Calculated properties

We ran RPBE//r²SCAN+rVV10 on the etch reaction LaCl3(s) + 2 CH3SH(g) → LaCl(SCH3)2(g) + 2 HCl(g) of crystalline LaCl3 in P63/m (remark: only r2SCAN+rVV10 has a lab check's verdict) and found that its overall reaction energy per atom removed is 3.28 eV.

When the reaction Pt(MeCp)* → Pt(cyclo[C(CH2)CHCHCHCH])* + H* on Pt(111) is calculated with harmonic transition-state theory on RPBE//rev-vdW-DF2 (remark: an adsorbate's ring lies on the surface, and has nearly left its metal; the barrier may be too low, as DFT didn't follow the whole path), the log10 of the backward rate constant in s⁻¹ (300 °C, per site at unit coverages) is 12.5.

We ran hybrid DFT (HSE06) on a nearest-neighbor W(Hf)–Si(Hf) pair in HfO4Zr in Pc (polar orthorhombic phase, Hf and Zr in alternate (001) planes, charge 0, spin 1, about C1 symmetry, nucleus: W with 7 O at 1.97 to 2.37 Å, part of the defect and with the most spin) (remark: transition-metal guests' couplings missed their lab check; much of the isotropic part may be the PAW potential's error; the PAW potential made test molecules' isotropic parts too large; the orbital term is left out, and may be large; the isotropic part lacks core polarization; in a test radical the isotropic part was over 25% off the all-electron value) and found that its principal ¹⁸³W hyperfine value (smallest in size) is -155 MHz, its principal ¹⁸³W hyperfine value (middle in size) is -184 MHz and its principal ¹⁸³W hyperfine value (largest in size) is -189 MHz.

When oxygen interstitial (O_i) in amorphous Ga-Zn oxide with Ga:Zn = 1:1 (site whose relaxed q = 0 state is a peroxy group, bonds in Å: first O to Ga 1.93 and Zn 2.02, second O to Zn 1.96 and 1.96) is calculated with DFT (r2SCAN) (remark: a learned potential made the glass; not checked against measurements, and a related check on crystals missed; one site in one model; may include the glass's own relaxation), the transition level above valence band (0/-2) is 0.69 eV.

When a Pd(Al) center in Al3N4Y in Cm (ordered alloy, Wyckoff position 2a, coordinated by 4 N at an average distance of 1.95 Å) is calculated with DFT (r2SCAN) (remark: the spin is unsure), the local moment on the Pd atom (charge 0, in its PAW sphere) is 0.41 μB and the local moment on the Pd atom (charge -2, in its PAW sphere) is 0.47 μB.

We ran LAK ΔSCF on r²SCAN geometries on a Zn atom (neighbours O at 1.77 and 1.80 Å; nearest metal Zn at 2.86 Å; 2.45 Å from the defect) at an O vacancy (charge +2; the missing O was bonded to 1 Ga and 2 Zn; nearest metals Ga at 1.8 Å, Zn at 2.1 Å, Zn at 2.5 Å, Zn at 3.2 Å and Zn at 3.6 Å) in amorphous oxide of Ga and Zn in the atomic ratio 1:5 (remark: not checked against measurements; a learned potential made the glass; without the cell's charged background, about 0.2 eV higher per unit of positive charge) and found that its core-level Zn 2p binding-energy shift (relative to its element's mean in the defect-free film) is 1.14 eV.

When a free-standing (001) slab of antipolar orthorhombic (Pbca) Hf0.5Zr0.5O2 with 6 cation layers (indexed on a 10.0 × 5.2 × 5.1 Å cell, Hf and Zr in alternate planes, bare, 1 Sr for Hf and 1 O vacancy per 53 Å² cell, dopants in the second cation layer) is calculated with r²SCAN+rVV10 (remark: not checked against measurements; includes a lasting rearrangement of the host), the mean change on doping in the bond vectors of cation layer 1 (counted from the face near the dopants) is 0.83 Å, the mean change on doping in the bond vectors of cation layer 2 (counted from the face near the dopants) is 0.77 Å, the mean change on doping in the bond vectors of cation layer 3 (counted from the face near the dopants) is 0.32 Å, the mean change on doping in the bond vectors of cation layer 4 (counted from the face near the dopants) is 0.06 Å, the mean change on doping in the bond vectors of cation layer 5 (counted from the face near the dopants) is 0.02 Å and the mean change on doping in the bond vectors of cation layer 6 (counted from the face near the dopants) is 0.02 Å.

When Ni on C's site in C in Fd-3m (charge -1, spin 3/2, about Td symmetry, nucleus: Ni with 4 C at 1.77 Å, part of the defect and with the most spin) is calculated with PBEsol on HSE06 geometries, the net spin on the atom (in its Voronoi cell) is 1.222 electrons.

We ran PBEsol on r²SCAN geometries on Mn diffusing by the vacancy mechanism in CMo in P-6m2 (substituting for Mo, as a complex with a vacant Mo site) (remark: the same calculation in r2SCAN missed its lab check) and found that its activation energy of diffusion at a fixed vacancy concentration is 3.20 eV.

We ran r²SCAN ΔSCF on r²SCAN+rVV10 geometries on a C atom (bonded to H and 2 C, and to Si of the surface) of intact adsorbed RuCp2 on bare Pnma-NiSi(010) (shortest cell edge along b) (coverage = 0.89/nm2) (remark: its lab check passed, but had no case like this; the thin slab distorts; the surface is metastable, as it has a lower form; partly dissociated, with a bond stretched by over 18%) and found that its core-level C 1s binding energy (from the Fermi level, calibrated to one measured line) is 284.33 eV.

When a Cl atom (in AlCl2; bonded to Al) of the adsorbed product of the step AlCl3 → AlCl2* + Cl* on clean (0001) surface of cobalt (coverage = 1.19/nm2) is calculated with r²SCAN ΔSCF on r²SCAN+rVV10 geometries (remark: its lab check passed, but had no case like this; the product may have lower forms), the core-level Cl 2p3/2 binding energy (from the Fermi level, calibrated to one measured line) is 198.97 eV.

When a defect-free freestanding 1H-MoS2 monolayer with one Br atom on it (at the transition state for permeation) is calculated with r²SCAN+rVV10 (remark: bonds of the sheet break open; new bonds form within the sheet; the top may be in a higher spin state), the distance from the sheet's mid-plane is 0.02 Å, the Bader charge of Br is -0.27 e, the magnetic moment in the PAW sphere of Br is 0.18 μB, the shortest distance from the guest Br to the sheet's Mo is 2.40 Å, the largest displacement of an atom of the sheet is 1.48 Å and the deformation energy of the sheet is 8.49 eV.

When an O atom (bonded to 1 In and 3 Zn at 1.92 to 2.10 Å) in amorphous oxide of In and Zn in the atomic ratio 1:2 (defect-free quenched configuration #4) is calculated with HSE06 on r²SCAN geometries (remark: such values missed their lab check; a learned potential made the glass), the quadrupole coupling C_Q of ¹⁷O is 2.35 MHz.

We ran DFT (r2SCAN) on Ta at the Rh/TiN coincidence phase boundary with (111) planes facing each other and Ti-terminated TiN (optimal segregation site, A = 1.00 nm² per solute, coincidence lattice of 16:13 surface meshes, azimuthal rotation 13.9°, TiN strained by -0.4% and -0.4%) (remark: an idealized interface, with no sites tried inside the TiN) and found that its shortest Ta-Rh distance from the solute is 2.66 Å, its Bader charge of the Ta solute is 1.59 e, its Hirshfeld magnetic moment of the Ta solute is 0.00 μB and its Voronoi volume of the Ta solute is 13.9 Å³.

We ran B3LYP-D4/C-PCM on the first transition state in the aqueous cleavage of the Si-Si bond of Si(OH)3-SiH2PH2 (a cluster model of phosphorus-doped silicon) by OH⁻ (3 further explicit waters, etchant at 1 mol/L, associative path; at this point: Si-O forms and H transfer) and found that its Si-Si distance (bond to the leaving group) is 2.335 Å, its magnitude of the imaginary frequency is 105 cm-1, its Si-O distance (forming bond) is 2.500 Å and its angle between the forming bond and the bond to the leaving group is 78 degrees.

We ran hybrid DFT (HSE06) on a near-interface V_In at the cation-terminated In0.5Ga0.5As(001)/Al2O3 interface (9.3 Å into the In0.5Ga0.5As from interface 2, the lower cation-terminated (001) face of In0.5Ga0.5As against Al2O3, at a site bonded to 4 As) (remark: one site in one model; the defect moves or rebonds away from this site; this method missed its lab check) and found that its transition level above valence band of amorphous Al2O3 (+1/-2) is 2.31 eV and its transition level below conduction band of amorphous Al2O3 (+1/-2) is 3.13 eV.

When the gas-phase ligand exchange Nb(CH3)3Cl2 + SiH3N(CH3)2 → Nb(N(CH3)2)(CH3)2Cl2 + SiH3CH3 is calculated with ωB97M-V//ωB97X-D3(BJ) (remark: not checked against measurements), the reaction enthalpy at 298 K is -78.3 kJ/mol, the Gibbs energy of reaction at 100 °C and 1 bar is -71.8 kJ/mol, the Gibbs energy of reaction at 200 °C and 1 bar is -70.0 kJ/mol, the Gibbs energy of reaction at 300 °C and 1 bar is -68.2 kJ/mol and the Gibbs energy of reaction at 400 °C and 1 bar is -66.4 kJ/mol.

When the recoil ejection of InBr from the surface of initially bare amorphous InGaZnO4, with O replaced by 2 Br at 3.4 per nm² (InBr kicked as a whole normal to and out of the surface, 3 In-O and 2 In-Br bonds to the surface, In lying 1.86 Å below the top atom, 1.16 nm² lateral cell, 0 K) is calculated with DFT (r2SCAN) (remark: not checked against measurements; a learned potential made the glass), the frozen-atom removal energy (to take neutral InBr far away with every atom frozen) is 6.59 eV.

When Re migration by the vacancy mechanism in IrAl in Pm-3m (on Al's site, paired with a vacancy of Al) is calculated with PBEsol on r²SCAN geometries (remark: not checked against measurements; an upper bound; activation energies built on it missed their lab check), the migration barrier (in all three dimensions) is 2.66 eV and the top of the highest hop in which the guest moves (above the lowest guest-vacancy pair) is 1.87 eV.

We ran DFT (PBEsol) on adsorbed atomic H on the (111) surface of Rh in Fm-3m (unreconstructed, with the B step (close-packed, with a triangular microfacet), on the vicinal (332) surface with terraces 12.3 Å wide, one H per 8.0 Å of step, with H at the step, bonded to 2 Rh of the step's edge and 1 Rh of the step's foot) and found that its height above the unrelaxed step edge is -0.28 Å, its offset from the unrelaxed step edge towards the lower terrace is 1.07 Å and its shortest H-Rh distance is 1.83 Å.

We ran hybrid DFT (HSE06) on Li on Al's site in In3AlAs4 in P-43m (an ordered alloy) (remark: spin-orbit coupling matters here, and is left out; not converged with the cell's size) and found that its transition level above valence band (-1/-2) is 0.18 eV and its transition level below conduction band (-1/-2) is 0.86 eV.

We ran RPBE//rev-vdW-DF2 on the reaction Zr(N(CH3)2)3Cp(g) + 2 SiH3CH3(g) → ZrSi2(s) + 3 CH3NCH2(g) + 7/2 C2H4(g) + 3 H2(g) (remark: this method missed its lab check, putting depositions too far uphill) and found that its electronic reaction energy is 4.49 eV, its reaction free energy with each gas at 1 bar (200 °C) is -0.29 eV, its reaction free energy with each gas at 1 bar (300 °C) is -1.18 eV and its reaction free energy with each gas at 1 bar (400 °C) is -2.08 eV.

We ran hybrid DFT (HSE06) on a nearest-neighbor Hf(Ga)–Be(Ga) pair in monoclinic Ga2O3 (charge +1, spin 1/2, on the Ga site with 4 O at a mean 1.84 Å and the Ga site with 6 O at a mean 2.00 Å, about C1 symmetry, nucleus: Be with 4 O at 1.60 to 1.87 Å, part of the defect, 1.87 Å from the atom with the most spin) and found that its principal ⁹Be hyperfine value (smallest in size) is 0.37 MHz, its principal ⁹Be hyperfine value (middle in size) is 3.90 MHz and its principal ⁹Be hyperfine value (largest in size) is 3.99 MHz.

When the 3C polytype of SiC (F-43m) in which thallium substitutes for 1.56% of the carbon atoms (7.6×10²⁰ dopants per cm³) (neutral dopants in a periodic supercell, undoped r2SCAN lattice parameters, without SOC) is calculated with TASK on r²SCAN geometries (remark: not checked against measurements), the dopant scattering potential for holes (rms matrix element times cell volume, between states 0.62 Å⁻¹ apart and 0.14 eV from the band edge) is 25 eV Å³.

When I hopping between interstitial positions in NTa in P-6m2 (at rest I takes a site of N and pushes that atom out, at the highest saddle for diffusion within the (001) plane, I next to 4 N and 4 Ta, host N/Ta displaced off the lattice sites) is calculated with DFT (r2SCAN) (remark: rough, from a coarse k-mesh), the relaxation volume is 34.3 Å³.

We ran PBE0-D3(BJ)//ωB97X-D3(BJ) on the gas-phase protolysis Sc(Me-amd)Cp2 + HCOOH → Sc(Me-amd)(HCOO)Cp + CpH (Me-amd: N,N'-dimethylacetamidinate) (remark: the same calculation in ωB97M-V missed its lab check on activation energies) and found that its activation enthalpy at 298 K (from separated reactants, singlet path) is 12.0 kJ/mol.

We ran LAK on r²SCAN geometries on an O atom (bonded to 2 In and 2 Zn; to 3 In and 2 Zn without the defect; 3.25 Å from the defect) at interstitial H (charge +1; as a hydroxyl; nearest metals Ga at 2.3 Å, In at 2.5 Å, Ga at 2.8 Å, In at 2.9 Å and Zn at 3.0 Å) in amorphous In-Ga-Zn-O (In:Ga:Zn = 5:1:3) (remark: such values missed their lab check; a learned potential made the glass; includes a lasting rearrangement of the glass; the sign means little, as η is near 1) and found that its quadrupole coupling C_Q of ¹⁷O is -1.73 MHz.

When Pca2₁ ZrO2 with Zn on 3.12% and W on 3.12% of the cation sites (cell relaxed to zero stress, single Zr30ZnWO64 SQS, all units switched together through Pbcm, oxygen penetrating the cation planes) is calculated with DFT (PBEsol) (remark: the same calculation in r2SCAN+rVV10 missed its lab check; real films switch at far lower fields), the intrinsic coercive field from the path's steepest slope (forward) is 14.3 MV/cm and the intrinsic coercive field from the path's steepest slope (backward) is 14.2 MV/cm.

When an Ir(Ga) center in zinc-blende AsGa (charge state +1, 1 unpaired electron, free-carrier scattering neglected, defect concentration 1 × 10²⁰ cm⁻³) is calculated with r²SCAN + T-matrix and Boltzmann transport (remark: this method missed its lab check on dopants that give free carriers; the defect's scattering is probably a little low; leaves out scattering by the defect's spin or reorientation; rough, as its electronic state depends on the k-points), the lattice thermal conductivity at 300 K (with only the defect's force-constant change) is 18.5 W/(m K).

When the uncharged aqueous species [Mo(H3SiO4)(OH)3(H2O)] (trigonal bipyramidal, triplet, ligand bound by 1 O, protonated at O ×3; ligand, in any protonation state: silicate) is calculated with B3LYP-D4/C-PCM with no outer waters, the O-H bond length of the most positive H is 0.972 Å, the zero-point energy is 295.1 kJ/mol and the coordination number of Mo is 5.

We ran r²SCAN+rVV10 on a polar Pca2_1 HfO2(001) slab between the (110) faces of two rhodium electrodes shorted together (8 cation planes thick, fcc Rh strained to fit the film, abrupt single-domain model, polarization counted from cubic fluorite, polarized from bottom to top, with one O moved from the film's outermost layer into the electrode at the top interface, one per 79 Å², neutral cell, planes counted from the interface that the polarization points away from) (remark: not checked against measurements) and found that its density of states at the Fermi level in cation plane 7 is 0.0058 per eV per cation and its density of states at the Fermi level in cation plane 8 is 0.11 per eV per cation.

When polar orthorhombic (Pca21) Hf0.5Zr0.5O2 with Sc on 6.25% of the cation sites and Cl on 3.12% of the anion sites (stress-free, one quasi-random Hf15Zr15Sc2O62Cl2 cell) is calculated with r²SCAN+rVV10, the effective coordination number of Sc is 5.9, the mean bond length of Sc is 2.137 Å, the effective coordination number of Hf is 6.7, the mean bond length of Hf is 2.138 Å, the effective coordination number of Zr is 6.6 and the mean bond length of Zr is 2.149 Å.